Crystal & Symmetry & Functional & Result \\
\hline
Ca$_3$NbN$_3$ & Cmcm & GW (G0W0@r²SCAN) & calculated smallest valence-to-conduction band separation at the same k-point 1.40 eV; quasi-particle pole strength at the valence band top 0.72; Z factor at the conduction band edge 0.74; calculated energy gap including spin-orbit interaction 1.40 eV; calculated lowest direct bandgap including spin-orbit interaction 1.40 eV \\
Fr$_3$AuS$_2$ & R-3c & r²SCAN+rVV10 & calculated smallest valence-to-conduction band separation at the same k-point 2.03 eV; calculated energy gap including spin-orbit interaction 1.98 eV; calculated lowest direct bandgap including spin-orbit interaction 1.98 eV \\
PbAlBrCl4 & C2/m & hybrid DFT (HSE06) & calculated smallest valence-to-conduction band separation at the same k-point 4.83 eV; calculated energy gap including spin-orbit interaction 4.09 eV; calculated lowest direct bandgap including spin-orbit interaction 4.13 eV \\
Cs2USe3 & C2/m & r²SCAN+rVV10 & calculated smallest valence-to-conduction band separation at the same k-point 0.85 eV; calculated energy gap including spin-orbit interaction 0.75 eV \\